Simulation summary

Ni4Au2CuAgPb8 (C2/m), at 2 GPa | GGA-PBEsol | density of states within about 0.4 eV of the Fermi energy: 0.532 states/eV per atom
HfFe2Pd9 (P4/mmm), +1% biaxial strain in the (110) plane | GGA-PBEsol | density of states within about 0.4 eV of the Fermi energy: 0.846 states/eV per atom | DOS spin polarization near E_F: -35.37 % | largest local spin magnetic moment μ_spin: 3.400 μ_B | strain energy: 3.038 meV/atom | mean in-plane stress σ_∥ (positive = tensile): 3.349 GPa
NiP (Cmcm) | optB88-vdW | density of states within about 0.4 eV of the Fermi energy: 0.470 states/eV per atom
UCo6Ge6 (P6/mmm) | HSE | density of states within about 0.4 eV of the Fermi energy: 0.259 states/eV per atom | DOS spin polarization near E_F: -12.63 % | largest local spin magnetic moment μ_spin: 1.825 μ_B